Computed values

According to DFT-r2SCAN, Ti substituting for Hf (site 2 of 2) in Hf2ZrVN4 (R3m) (1 in 8) (remark: doubtful: the cells may differ in a second way, such as a distortion that only some of them made, so their differences needn't come from the stated change) has a mean density of states in a window of roughly ±0.4 eV centred on EF of 0.366 states/eV per atom.